Simulation summary

Formula & Symmetry & Case & Theory & C displacement from the ideal lattice site [angstrom] \\
\hline
AlSb & F-43m & C on Al's site, charge -1 & DFT (r2SCAN) & 0.00 \\